First-principles data

ordered ZnTe0.5Se0.5 in P-4m2, for T = 600 K by r2SCAN+rVV10 => lattice component of thermal conductivity (κl) 5.6 W/(m·K), kL (no isotope scattering) 5.7 W/(m·K), lattice thermal conductivity at a grain size of 100 nm 3.3 W/(m·K), thermal diffusivity due to phonons 3.5 mm²/s, heat capacity at constant volume (Cv) 1.62 MJ/(m³ K), heat-capacity-weighted anharmonic linewidth-to-frequency ratio in percent 3.0
CoMnGe in P3m1, for T = 600 K by r²SCAN (remark: metallic, and in good metals electrons carry most of the heat; by PBEsol, their part is 15 W/(m K) at 300 K; the lattice part leaves out scattering by electrons, so may be too high) => lattice component of thermal conductivity (κl) 1.9 W/(m·K), kL (no isotope scattering) 1.9 W/(m·K), lattice thermal conductivity at a grain size of 100 nm 1.7 W/(m·K), thermal diffusivity due to phonons 0.60 mm²/s, heat capacity at constant volume (Cv) 3.17 MJ/(m³ K), heat-capacity-weighted anharmonic linewidth-to-frequency ratio in percent 7.3
AlMnCa2Se5 in Cmc21, for T = 300 K by r²SCAN (remark: metallic, and in good metals electrons carry most of the heat; the lattice part leaves out scattering by electrons, so may be too high) => lattice component of thermal conductivity (κl) 1.1 W/(m·K), kL (no isotope scattering) 1.1 W/(m·K), lattice thermal conductivity at a grain size of 100 nm 0.96 W/(m·K), thermal diffusivity due to phonons 0.67 mm²/s, heat capacity at constant volume (Cv) 1.63 MJ/(m³ K), heat-capacity-weighted anharmonic linewidth-to-frequency ratio in percent 3.8
MnMg3O4 in Pmmm, for T = 600 K by r2SCAN+U => lattice contribution to the thermal conductivity parallel to a 10 W/(m·K), κL,b 8.2 W/(m·K), lattice thermal conductivity along the c axis 7.9 W/(m·K)
Mg2CoF6 in R3, at 600 K by r2SCAN+U => lattice component of thermal conductivity (κl) 3.1 W/(m·K), kL (no isotope scattering) 3.1 W/(m·K), lattice thermal conductivity at a grain size of 100 nm 2.6 W/(m·K), thermal diffusivity due to phonons 0.94 mm²/s, heat capacity at constant volume (Cv) 3.29 MJ/(m³ K), heat-capacity-weighted anharmonic linewidth-to-frequency ratio in percent 5.1
AlGaSrS4 in P4/nbm, for T = 600 K by r²SCAN => lattice component of thermal conductivity (κl) 1.9 W/(m·K), kL (no isotope scattering) 1.9 W/(m·K), lattice thermal conductivity at a grain size of 100 nm 1.6 W/(m·K), thermal diffusivity due to phonons 1.1 mm²/s, heat capacity at constant volume (Cv) 1.68 MJ/(m³ K), heat-capacity-weighted anharmonic linewidth-to-frequency ratio in percent 3.8
Ho2O2Se in P-3m1, for T = 300 K by r²SCAN => lattice component of thermal conductivity (κl) 16 W/(m·K), kL (no isotope scattering) 16 W/(m·K), lattice thermal conductivity at a grain size of 100 nm 9.7 W/(m·K), thermal diffusivity due to phonons 7.4 mm²/s, heat capacity at constant volume (Cv) 2.12 MJ/(m³ K), heat-capacity-weighted anharmonic linewidth-to-frequency ratio in percent 1.0
Ho2SrS4 in Pnma, for T = 300 K by r²SCAN => lattice contribution to the thermal conductivity parallel to a 1.5 W/(m·K), κL,b 3.9 W/(m·K), lattice thermal conductivity along the c axis 2.0 W/(m·K)